Formula; System; Method; Remark; (+2/+1) charge transition level above the a-InGa3Zn2O8 VBM [eV]; (+1/0) charge transition level above the a-InGa3Zn2O8 VBM [eV]
Ti on Ga's site with added H near the interface of amorphous Al2O3 on amorphous InGa3Zn2O8; 2.2 Å into the amorphous InGa3Zn2O8 from interface 1; TASK; "one site in one model; the glass itself may hold the carrier; the same calculation in HSE06 missed its lab check"; 2.53; 1.93